Calculated properties

HfO2 in Pca21, C on O's site next to Ti on Hf's site, charge -1, spin 1/2, on the O site with 3 Hf at a mean 2.10 Å, about C1 symmetry, nucleus: O with 2 Hf at 2.02 to 2.12 Å and 1 Ti at 2.10 Å, 2.66 Å from the atom with the most spin by DD-PBE0 on HSE06 geometries (remark: this charge is never the stable one; the electron may be partly the host's own) → ¹⁷O isotropic hyperfine coupling constant -9.86 MHz, anisotropic part b of the ¹⁷O hyperfine interaction (A∥ = a_iso + 2b) -6.07 MHz, ¹⁷O nuclear quadrupole coupling e²Qq/h 1.87 MHz, atomic spin population (Voronoi partitioning) 0.037 electrons